Computed values

At the transition-state theory on r²SCAN+rVV10 level, the reaction iPrOH → OiPr* + H* (by O-H scission, opening one of the surface's Si-O bonds; iPrOH = isopropanol) on amorphous SiO2 with 4.1 OH per 100 Å² of surface (1.45 nm² cell, gas at 10 Pa) (remark: this method missed its lab check on sticking probabilities; a higher saddle may lie on the way; a lower path may exist; one patch of a glass that a learned potential made; the product can fall back, so it assumes a further step that takes 1 s; the slab has a lower form; with estimated vibrations) shows a log₁₀ of the net reaction rate per surface site (s⁻¹) at 150 °C, side reactions ignored of -3.8, a log₁₀ of the net reaction rate per surface site (s⁻¹) at 250 °C, side reactions ignored of -4.6, a log₁₀ of the net reaction rate per surface site (s⁻¹) at 350 °C, side reactions ignored of -6.0 and a log₁₀ of the net reaction rate per surface site (s⁻¹) at 450 °C, side reactions ignored of -7.0.